First-principles data

According to r2SCAN meta-GGA, a Zn atom (bonded to 4 O at 1.87 to 2.09 Å) in amorphous In-Zn oxide (In:Zn = 1:3) (defect-free, quenched sample 1) (remark: such values missed their lab check; a learned potential made the glass; the sign means little, as η is near 1) has a nuclear quadrupole coupling constant C_Q of ⁶⁷Zn of 20.9 MHz and an asymmetry parameter of the nuclear quadrupole interaction of 0.98.
According to HSE06 on r2SCAN geometries, a Zn atom (bonded to 5 O; 2.01 Å from the defect) at an O vacancy (charge +2; the missing O was bonded to 2 In and 2 Zn; nearest metals Zn at 2.0 Å, In at 2.2 Å, In at 2.5 Å, Zn at 2.6 Å and Ga at 3.1 Å) in amorphous-phase InGaZnO₄ (remark: such values missed their lab check; a learned potential made the glass; includes a lasting rearrangement of the glass; the sign means little, as η is near 1) has a nuclear quadrupole coupling constant C_Q of ⁶⁷Zn of -21.5 MHz.